According to SCAN, NbGeO<sub>4</sub> (Cmmm) (+2% (001) biaxial strain, out-of-plane dimension fixed) has a density of states within about 0.2 eV of the Fermi level of 0.243 states/eV per atom.
According to LDA, Cu<sub>2</sub>SnGeO<sub>6</sub> (Pmm2) has a density of states within about 0.2 eV of the Fermi level of 0.461 states/eV per atom.
According to vdW-DF-C09, TaTi<sub>2</sub>C (Cmmm) has a density of states within about 0.2 eV of the Fermi level of 0.753 states/eV per atom and a mean Fermi velocity of 2.613 10⁵ m/s.
At the rev-vdW-DF2 level, Ba<sub>2</sub>InBi<sub>5</sub> (I4mm) (-3.6% uniaxial strain parallel to [110]) shows a density of states within about 0.2 eV of the Fermi level of 0.552 states/eV per atom.
At the PBEsol level, Co<sub>7</sub>In (Fm-3m) shows a density of states within about 0.2 eV of the Fermi level of 1.554 states/eV per atom, a spin polarisation near the Fermi level of -75.10 % and a largest spin moment on one atom of 1.638 μB.
According to rMS-RPBEl, NbPd<sub>2</sub> (Immm) (ε<sub>biax</sub> = +1.2% in the (001) plane) has a density of states within about 0.2 eV of the Fermi level of 0.634 states/eV per atom and a mean Fermi velocity of 5.319 10⁵ m/s.
At the LDA level, Mg<sub>2</sub>HfPb (P4/mmm) (strained +4.5% in shear between [100] and [001]) shows a density of states within about 0.2 eV of the Fermi level of 0.442 states/eV per atom, a mean Fermi velocity of 5.933 10⁵ m/s, an energy relative to the unstrained cell of 6.937 meV/atom and a shear stress of 2.366 GPa.
At the optB86b-vdW level, LaIrSi2 (Cmcm) shows a density of states within about 0.2 eV of the Fermi level of 0.543 states/eV per atom.
At the vdW-DF-C09 level, Sc<sub>4</sub>P<sub>3</sub>S (Cmmm) shows a density of states within about 0.2 eV of the Fermi level of 0.212 states/eV per atom.
At the r²SCAN+D3(BJ) level, Ti<sub>3</sub>NbW<sub>2</sub>Ag<sub>2</sub> (Pmm2) (external pressure of 3 GPa) shows a density of states within about 0.2 eV of the Fermi level of 0.901 states/eV per atom.
According to MS-PBEl, Al4Pt2CoTa (P4/mmm) has a density of states within about 0.2 eV of the Fermi level of 0.405 states/eV per atom, a spin polarisation near the Fermi level of 4.10 % and a largest spin moment on one atom of 1.149 μB.
At the HSE12s level, Cr3Si-type Nb<sub>3</sub>Pt shows a density of states within about 0.2 eV of the Fermi level of 1.020 states/eV per atom.
According to r²SCAN+SOC, Hf<sub>2</sub>TaS<sub>2</sub>Se<sub>4</sub> (Cm) has a density of states within about 0.2 eV of the Fermi level of 0.307 states/eV per atom.
According to r2SCAN, La2Au6Al (P-3m1) (+1.6% uniaxial strain along [0001]) has a density of states within about 0.2 eV of the Fermi level of 0.423 states/eV per atom and a uniaxial stress, positive in tension of 0.884 GPa.
According to HSE12s, RuPt<sub>6</sub>Ni (P4/mmm) has a density of states within about 0.2 eV of the Fermi level of 0.374 states/eV per atom, a spin polarisation near the Fermi level of -26.29 % and a largest spin moment on one atom of 2.875 μB.
At the PBEsol+SOC level, Fe<sub>4</sub>SnC<sub>2</sub>Se (P-6m2) shows a density of states within about 0.2 eV of the Fermi level of 0.795 states/eV per atom, a largest spin moment on one atom of 1.919 μB and a largest orbital moment on one atom, in size of 0.041 μB.
According to LDA+SOC, vanadium dioxide(R) (strained +3% in shear between [001] and [100]) has a density of states within about 0.2 eV of the Fermi level of 0.668 states/eV per atom, a largest spin moment on one atom of 0.890 μB and a largest orbital moment on one atom, in size of 0.019 μB.
According to r2SCAN, Au<sub>2</sub>Sn<sub>3</sub> (P6<sub>3</sub>/mmc) has a density of states within about 0.2 eV of the Fermi level of 0.415 states/eV per atom.
At the rev-vdW-DF2 level, 1T-tantalum disulfide (P-3m1) shows a density of states within about 0.2 eV of the Fermi level of 0.493 states/eV per atom and a mean Fermi velocity of 5.327 10⁵ m/s.
According to PBEsol, CaCrF6 (R-3m) (on the lattice of SrCrF6) has a density of states within about 0.2 eV of the Fermi level of 0.849 states/eV per atom, a spin polarisation near the Fermi level of 100 % and a largest spin moment on one atom of 1.615 μB.
At the v2-sregTM level, Rb<sub>3</sub>RhO<sub>4</sub> (I4/mmm) (-1% uniaxial strain parallel to [100]) shows a density of states within about 0.2 eV of the Fermi level of 0.332 states/eV per atom, a spin polarisation near the Fermi level of 99.47 % and a largest spin moment on one atom of 0.912 μB.
At the r2SCAN level, Ir3Pb4 (R-3m) shows a density of states within about 0.2 eV of the Fermi level of 0.497 states/eV per atom.
At the HSE06 level, IrAu5 (C2/m) shows a density of states within about 0.2 eV of the Fermi level of 0.282 states/eV per atom, a spin polarisation near the Fermi level of 1.52 % and a largest spin moment on one atom of 0.834 μB.
At the PBEsol level, LuGeTeO<sub>6</sub> (P312) (remark: doubtful: the average over energy may be far from the value at the Fermi level itself, and can even change the other way) shows a density of states within about 0.2 eV of the Fermi level of 0.456 states/eV per atom.
At the LDA (VWN) level, LaCdPb (P6<sub>3</sub>mc) shows a density of states within about 0.2 eV of the Fermi level of 0.718 states/eV per atom.
According to vdW-DF3-opt1, CoPd2NiSi4 (Pm) has a density of states within about 0.2 eV of the Fermi level of 0.263 states/eV per atom.
According to LDA (VWN), LiNiGa6 (P4/mmm) has a density of states within about 0.2 eV of the Fermi level of 0.314 states/eV per atom.
At the r²SCAN+rVV10 level, Zr2RuPt3Si4 (P-4m2) (at 20 GPa) shows a density of states within about 0.2 eV of the Fermi level of 0.317 states/eV per atom.
According to r2SCAN, Co<sub>2</sub>OS (Pmmn) (remark: doubtful: a missing or small moment may come from starting with too little spin, or none) has a density of states within about 0.2 eV of the Fermi level of 0.585 states/eV per atom.
According to BLYP, Ca<sub>2</sub>MgHg<sub>4</sub>Ga<sub>3</sub> (P-4m2) has a density of states within about 0.2 eV of the Fermi level of 0.407 states/eV per atom.
At the r2SCAN level, lead dioxide (Fm-3m) shows a density of states within about 0.2 eV of the Fermi level of 0.254 states/eV per atom, a mean Fermi velocity of 2.117 10⁵ m/s and an energy relative to the rutile structure of 117.1 meV/atom.
According to rev-vdW-DF2, cobalt diselenide (C2/m) (external pressure of 9 GPa) has a density of states within about 0.2 eV of the Fermi level of 0.307 states/eV per atom.